| compound | space group | case | functional | result |
|---|---|---|---|---|
| AgSnGaF6 | P312 | - | GGA-PBEsol | lowest Γ-point phonon frequency excluding acoustic modes (imaginary reported as negative) -33.09 1/cm; mean electronic dielectric constant ε_∞ 3.158; orientationally averaged refractive index in the long-wavelength limit 1.777; Δn (n_e − n_o) -0.019 |
| Cu2Sc2SeSTe2 | C2 | on the lattice of Cu2Ga2SeSTe2 | r2SCAN+D3(BJ)-ATM | computed E_gap 0.8 eV |